Computed values

- tetragonal K3AlF6 [I4/mmm]: GW (G₀W₀@HSE06) calculated minimum direct band gap 10.10 eV
- trigonal Pt2Cu7 [P-31m]: r2SCAN+rVV10 average DOS within approximately ±0.2 eV of the Fermi level 0.393 states/eV per atom
- cubic KBaHgSb [P-43m]: DFT (LDA) direction-averaged hole mass mh (harmonic mean) 0.294 mₑ
- monoclinic Sr2MgCl6 [C2/m]: SOGGA (remark: doubtful: it includes the strain energy of another functional's geometry) E_form -2.22 eV per atom
- orthorhombic Ti6NbAl5 [Cmmm], +2.4% biaxial (010) strain at constant perpendicular cell length: rMS-RPBEl (remark: doubtful: the average over energy may be far from the value at the Fermi level itself, and can even change the other way) average DOS within approximately ±0.4 eV of the Fermi level 0.852 states/eV per atom
- MnFeCoNi9 [P4mm]: DFT (PBEsol) cell volume per atom 10.6 Å^3/atom
- orthorhombic Sc3SbIn2F14 [Imm2], under an applied pressure of 20 GPa: sX-LDA calculated minimum direct band gap 3.844 eV
- monoclinic Cs4ZnCdSb2H2 [Pm], uniaxial ε_[001] = +1%, ε⊥ = 0: PBEsol0 calculated electronic band gap 2.50 eV
- HfGeSi2O8 [P3]: DFT (PBEsol) E_form -2.55 eV per atom
- tetragonal YFeCd5 [P4/mmm], (110)-plane biaxial strain: +1.6%: DFT (PBEsol) (remark: not the ground state) unit cell dimension a 4.628 angstrom, lattice parameter c 7.120 angstrom, crystal density 7.699 g cm⁻³, mean NN distance 2.842 angstrom, minimum first-shell distance around Cd 2.721 angstrom, first-shell Cd bond distance (max.) 3.325 angstrom
- orthorhombic LaPtPd2Ga2 [Cmmm], (010)-plane biaxial strain: -3.6%: mBEEF calculated electronic band gap 0.00 eV
- PtPd2Au [P4/mmm], +2% biaxial strain in the (001) plane: hybrid DFT (HSE06) average DOS within approximately ±0.2 eV of the Fermi level 0.922 states/eV per atom, average Fermi velocity 3.965 10⁵ m/s, ⟨σ∥⟩ (tension positive) 1.969 GPa
- WCo2Pt [P4/mmm]: DFT (r2SCAN) cell volume per atom 12.7 Å^3/atom
- tetragonal V2MnAl [P42/mmc]: DFT (PBEsol) optical reflectivity at a wavelength of 589 nm 61.91 %, index of refraction at 589 nm 3.408, optical extinction coefficient at a wavelength of 589 nm 4.044, index of refraction at 193 nm 1.303, optical extinction coefficient at a wavelength of 193 nm 2.049
- tetragonal AuPd2In2 [I4mm], keeping the AuCu2In2 lattice: optB88-vdW average DOS within approximately ±0.2 eV of the Fermi level 0.409 states/eV per atom
- rhombohedral Pb2CdSnTe4 [R3m], under an applied pressure of 2 GPa: DFT (r2SCAN) calculated minimum direct band gap 0.790 eV